trigonal TiGeSi2C2Sn2 (P3m1) by PBEsol (remark: doubtful: it includes the strain energy of another functional's geometry) → alloy formation enthalpy from the P3m1 parent compounds GeSiCSn and TiSiCSn 33.39 meV atom⁻¹
monoclinic SbAsF6 (Pm), Ge-for-As substitution, 1/4 substitution by PBE+D3(BJ) → M_tot per cell 1 μB, maximum spin magnetic moment on a single atom 0.268 μB
IrCuAl2 (Cmme), neutral Cu vacancy, 32-atom cell, from the pure elements by PBE → formation energy 0.68 eV
rhombohedral ordered Ga0.5Al1.5O3 (R-3) by PBE → length of lattice vector a 4.872 Å, cell length c 26.52 Å, crystallographic density Dx 4.508 g/cc, avg. NN distance rNN 1.883 Å, mean Ga–neighbor distance (6 nearest neighbors) 2.013 Å
anatase iridium(IV) oxide (I4_1/amd), (110) surface, film thickness 8.2 Å by LDA (remark: doubtful: it includes the strain energy of another functional's geometry) → E_surf 1.95 J m⁻²
α-gallia (R-3c) by HSE06@PBE → theoretical Eg (direct) 4.174 eV [observed: smallest direct gap = 5.32 eV (corundum)]
Cu3Al (P4/mmm), neutral Al vacancy, 32-atom cell by PBEsol → density of electronic states g(E) within roughly 0.4 eV on either side of the Fermi level 0.296 states/eV per atom
M'-type yttrium orthotantalate, (010) surface, film thickness 16.3 Å by PBEsol → ionization potential 7.64 eV